At the HISS level, cubic CaBa2H6 (#225) shows a calculated electronic band gap at the HISS level of 3.70 eV and a calculated difference between the lowest direct and fundamental band gaps (E_dir − E_g) in HISS of 0.06 eV. At the HSE06 level, orthorhombic vanadium(II) fluoride (#62) shows a calculated energy band gap of 3.61 eV. At the r2SCAN level, double perovskite MoCaSr2O6 shows a magnetization M of 0.00 μB per atom. According to r2SCAN+rVV10, 2H-vanadium disulfide has an elastic shear modulus of 29 GPa and a Young's modulus E of 73 GPa. According to r2SCANh, triclinic AlCd7P16 (#1) has an average volume per atom of 22.9 A^3/atom. At the r2SCAN+rVV10 level, orthorhombic ordered Sc0.5Al0.5N (#33) shows a formation energy per atom of -1.78 eV atom⁻¹. At the r2SCAN with the RPA's correction level, the point defect Va(B)⁰ in orthorhombic V3B4 (#71) shows a formation energy of a neutral vacancy of the highest-electronegativity element, including the random phase approximation correction of 1.64 eV. According to the study of a defect in HSE06 (with r2SCAN+rVV10's lattice and size correction), the point defect Tc(Mo) in tetragonal beryllium molybdate (#82) has a dopant donor ionisation energy from the conduction-band edge calculated with HSE06 of 2.91 eV, an E_A − E_VBM of the defect (HSE06) of 4.72 eV and an ionisation energy of the defect's deepest level with respect to the nearer band edge (HSE06) of 2.90 eV. At the HSE06 level, triclinic Lu2BiScB4O12 (#1) shows a calculated energy band gap of 5.41 eV. According to r2SCAN, rhombohedral AgTlO2 (#166) has a magnetization M of 0.00 μB per atom. At the r2SCAN level, rhombohedral NbZr3C4 (#166) shows a formation energy per atom of -0.92 eV atom⁻¹. According to r2SCAN, the trigonal Ta6BCN (2-1-12) surface (#149) has an E_vac − E_F of 3.81 eV. According to r2SCAN, the tetragonal Al5Ag2Ti (1 1 4) surface (#139) has a F adsorption energy (r2SCAN) of -1.52 eV. At the r2SCAN+rVV10 level, LaPtN (I4/mmm) shows a bulk modulus of 124 GPa. According to r2SCAN, the triclinic Ta4Ti9NaNS25 (0 0 1) surface (#1) has a surface energy per unit area of 0.06 J/m². At the r2SCAN level, cubic GaZn3Mo2 (#213) shows a crystallographic density D_x of 9.15 g/cm³, an energy relative to competing phases of 87 meV per atom, an energy of cohesion of 3.13 eV atom⁻¹ and a density of states at the Fermi level of 0.29 per eV per atom. At the r2SCAN level, trigonal LiTlBaMgCrO12AsP (#147) shows a formation energy per atom of -2.12 eV atom⁻¹. At the r2SCAN level, the (110) surface of TaNbWRe (F-43m) shows an E_vac − E_F of 4.65 eV. According to r2SCAN, trigonal In2SeS2 (#164) has a magnetization M of 0.00 μB per atom. According to HSE06, HgHfO3 (P21/m) has an average volume per atom of 15.6 A^3/atom. According to r2SCAN, hexagonal PbTlHf12Ge4C6 (#174) has an elastic shear modulus of 99 GPa and a Young's modulus E of 245 GPa. Experiment gives Ag3PO4 (P-43n) a density of 6.37 g/cm³ (cubic, 298 K). At the r2SCAN level, cubic silver orthophosphate (#218) shows a crystallographic density D_x of 6.38 g/cm³, an energy relative to competing phases of 12 meV per atom and an energy of cohesion of 4.14 eV atom⁻¹. At the r2SCAN level, tetragonal CoScC2 (#129) shows a crystallographic density D_x of 5.31 g/cm³, an energy relative to competing phases of 9 meV per atom, an energy of cohesion of 6.34 eV atom⁻¹ and a density of states at the Fermi level of 0.11 per eV per atom. According to r2SCAN, the orthorhombic NiV3O (0 1 0) surface (#63) has a surface energy per unit area of 2.01 J/m².